Computed values

HSE06 run on post-aragonite CaCO₃ finished: formation energy per atom = -2.21 eV per atom; vs lab value: CaCO3 (phase not stated): formation enthalpy -1207.1 kJ/mol (298 K, polymorph not named, listed separately from calcite)